Computed values

crystal, space group, method, result
RbLiSiF₆, P312, r2SCAN meta-GGA, electron mass (in the ab plane) 0.63 m_e; electron mass (along c) 0.73 m_e
Y₂FePuO₈, Cmmm, r²SCAN+U, electron mass (along c) 15 m_e
YScSe3, R3, r²SCAN+rVV10, electron mass (in the ab plane) 1.1 m_e; electron mass (along c) 4.5 m_e
RbPt2S3, R-3m, r2SCAN meta-GGA, electron mass (in the ab plane) 0.43 m_e; electron mass (along c) 1.3 m_e
CuAlSeS, Cc, r2SCAN meta-GGA, electron mass (at 24° from the normal to the ab plane) 0.19 m_e; electron mass (at 24° from a) 0.21 m_e; electron mass (along b) 0.21 m_e
Ba₄Ga₂O₇, P2₁/c, r2SCAN meta-GGA, electron mass (at 30° from [101]) 0.41 m_e; electron mass (along b) 0.44 m_e; electron mass (at 16° from [10−1]) 0.45 m_e
RbLiNpSe₃, P2₁/m, r²SCAN+rVV10, electron mass (along [101]) 12 m_e; electron mass (along b) 19 m_e
CsNa2Cu3As2, R-3m, r2SCAN meta-GGA, electron mass (in the ab plane) 0.14 m_e; electron mass (along c) 0.83 m_e
TlTiO(PO₄), Pnna, r2SCAN meta-GGA, electron mass (along b) 1.4 m_e; electron mass (along c) 3.5 m_e; electron mass (along a) 11 m_e
C₁₅H₁₅ClN₄O₄, P1̄, r²SCAN+rVV10, electron mass (at 10° from a) 13 m_e; electron mass (at 19° from b) 26 m_e
Tl₂HgMnCl₆, C2/m, r²SCAN+U+rVV10, electron mass (along b) 0.56 m_e; electron mass (at 6° from the normal to the bc plane) 0.58 m_e; electron mass (at 6° from c) 0.74 m_e
RbPuO(AsO₄), C2/c, r2SCAN meta-GGA, electron mass (along c) 1.4 m_e
K₂MnHf₂Se₆, C2/m, r²SCAN+rVV10, electron mass (along a) 0.57 m_e; electron mass (along b) 0.74 m_e; electron mass (normal to the ab plane) 2.5 m_e
C₁₅H₁₇FN₂O₂, P1̄, r²SCAN+rVV10, electron mass (at 7° from [110]) 2.7 m_e; electron mass (at 9° from [1−1−1]) 4.2 m_e; electron mass (at 14° from [101]) 11 m_e
SrTcF₆, R3̄m, r2SCAN meta-GGA, electron mass (in the ab plane) 9.5 m_e; electron mass (along c) 10 m_e
Ag₂HgGeF₈, P2/m, r2SCAN meta-GGA, electron mass (at 3° from [101]) 0.44 m_e; electron mass (along b) 0.68 m_e; electron mass (at 2° from [10−1]) 0.73 m_e
Sc2Se2S, C2/m, r2SCAN meta-GGA, electron mass (at 18° from a) 0.60 m_e; electron mass (along b) 1.1 m_e; electron mass (at 18° from the normal to the ab plane) 2.1 m_e
alpha-Zn₂P₂O₇, -, r2SCAN meta-GGA, electron mass (along b) 0.42 m_e; electron mass (at 6° from [10−1]) 0.43 m_e; electron mass (at 29° from the normal to the ab plane) 0.50 m_e
CoSb2Se4, C2/m, r²SCAN+rVV10, electron mass (along b) 9.1 m_e; electron mass (at 14° from [101]) 20 m_e; electron mass (along [10−1]) 31 m_e
CaRhF₅, C2/c, r2SCAN meta-GGA, electron mass (along c) 0.69 m_e; electron mass (along b) 9.8 m_e; electron mass (normal to the bc plane) 35 m_e
C12H12Cu2O4S4, P21/c, r²SCAN+rVV10, electron mass (at 9° from c) 2.8 m_e; electron mass (along b) 4.1 m_e; electron mass (at 9° from the normal to the bc plane) 12 m_e
SrMn₂F₆, C2/m, r²SCAN+U, electron mass (at 4° from a) 0.57 m_e; electron mass (along b) 0.60 m_e; electron mass (at 4° from the normal to the ab plane) 0.61 m_e
Sn₂SiSe₄, Cm, r²SCAN+rVV10, electron mass (at 11° from [101]) 0.26 m_e; electron mass (along b) 0.44 m_e; electron mass (at 15° from [10−1]) 0.81 m_e
TlSbO₂, C2/c, r²SCAN+rVV10, electron mass (at 9° from the normal to the bc plane) 0.26 m_e; electron mass (at 9° from c) 0.47 m_e; electron mass (along b) 0.50 m_e